Calculated properties

Calculations on orthorhombic AuBiTl₂ in Cmcm, orthorhombic with r2SCAN+rVV10, with independent particles yield a thin-film extinction coefficient (k) at λ = 248 nm of 2.34 and a refractive index n of the film at 248 nm of 1.06.
Calculations on cubic AlSe₈Ti₄ in F-43m, cubic with r2SCAN, with independent particles yield a thin-film extinction coefficient (k) at λ = 248 nm of 2.03 and a refractive index n of the film at 248 nm of 2.12.
Calculations on tetragonal CoMn₈ in I4/mmm, tetragonal with r2SCAN, with independent particles yield a thin-film extinction coefficient (k) at λ = 248 nm of 2.67 and a refractive index n of the film at 248 nm of 1.85.
Calculations on fresnoite-type O₈Rb₂V₃ with r2SCAN+U with the gap of HSE06, with independent particles yield a thin-film extinction coefficient (k) at λ = 248 nm of 0.14 and a refractive index n of the film at 248 nm of 2.33.
Calculations on Ca2SnIrO6 in P21/c with r2SCAN with the gap of HSE06, with independent particles yield a thin-film extinction coefficient (k) at λ = 248 nm of 0.47 and a refractive index n of the film at 248 nm of 2.00.
Calculations on L21 AgAuZn₂ with r2SCAN, with independent particles yield a thin-film extinction coefficient (k) at λ = 248 nm of 1.86 and a refractive index n of the film at 248 nm of 0.92.
Calculations on monoclinic N₄Sc₅Zr in C2/m, monoclinic with r2SCAN, with independent particles yield a thin-film extinction coefficient (k) at λ = 248 nm of 1.24 and a refractive index n of the film at 248 nm of 2.36.
With r2SCAN with the gap of HSE06, with independent particles, we obtain for Gd6WO12 in R-3 a thin-film extinction coefficient (k) at λ = 248 nm of 0.26 and a refractive index n of the film at 248 nm of 2.68.
Calculations on BaSrNiWO6 in F-43m with r2SCAN+U with the gap of HSE06, with independent particles yield a thin-film extinction coefficient (k) at λ = 248 nm of 0.38 and a refractive index n of the film at 248 nm of 3.09.
With r2SCAN+rVV10, with independent particles, we obtain for monoclinic Ge₅SbTe₇ in Cm, monoclinic a thin-film extinction coefficient (k) at λ = 248 nm of 2.37 and a refractive index n of the film at 248 nm of 0.91.
Calculations on bcc Fe with r2SCAN, with independent particles yield a thin-film extinction coefficient (k) at λ = 248 nm of 2.60 and a refractive index n of the film at 248 nm of 1.11.
Calculations on Zr6CN3 in R3 with r2SCAN, with independent particles yield a thin-film extinction coefficient (k) at λ = 248 nm of 1.79 and a refractive index n of the film at 248 nm of 2.51.